{"formula": "CaCr4O8", "sg": "R-3m", "xc": "r2SCAN+U", "net spin moment [Bohr magnetons per atom]": 0.77}
{"formula": "CsLaCuO3", "sg": "C2/m", "xc": "r2SCAN+U", "net spin moment [Bohr magnetons per atom]": 0.00}